Formula	Symmetry	Case	Theory	Result
Sc3WRe5	R-3m, #166	(10-11) surface	DFT (PBEsol)	WF 3.51 eV
Tl2LaCl5	Pnma, #62	(011) surface	r²SCAN+rVV10	surface energy 0.29 J/m²
Cr8PaTiSn7As7O48	C2, #5	-	r²SCAN+U	Debye average elastic wave velocity (v_m) 4.69 km s⁻¹; maximum sound velocity over all directions 8.82 km s⁻¹; minimum acoustic velocity v_min over all propagation directions 2.84 km s⁻¹; Z_ac (polycrystalline) 47.8 MRayl; Cahill–Watson–Pohl κ_L,min at room temperature 1.43 W m⁻¹ K⁻¹
Ca3Al2Sn2SiO12	I41/acd, #142	no spin	r2SCAN meta-GGA	calculated E_g (direct) 4.46 eV
Bi2Si4O11	P42/m, #84	-	HSE06 hybrid DFT	calculated energy gap 5.62 eV
Sn3Ta2NbS6	P63, #173	-	HSE06 hybrid DFT	calculated energy gap 0.00 eV
Si2P2H7	P-1, #2	-	DD-RSH-CAM	calculated energy gap 4.85 eV
Pt5InSi	P4/mmm, #123	-	r2SCAN meta-GGA	E_form -0.50 eV/atom